Sn in +3.5% strained Si(001) in the presence of H (Δμ = −0.19 eV) by LDA → E_surf 0.468 J/m^2, distance from a phase boundary 0.045 eV, ΔE (segregation) -0.151 eV
Si in Ge(001) at +2% strain under I at Δμ = −0.05 eV by r²SCAN → E_surf 0.343 J/m^2, threshold chemical potential for clearing -0.823 eV, average surface stress σ_s -0.473 N/m, distance from a phase boundary 0.68 eV, ΔE (segregation) -0.123 eV
As in −1% strained Ge(001) in the presence of Sb (Δμ = −0.2 eV) by LDA → E_surf 0.588 J/m^2, threshold chemical potential for clearing -0.670 eV, average surface stress σ_s 0.187 N/m, distance from a phase boundary 0.47 eV, ΔE (segregation) -0.829 eV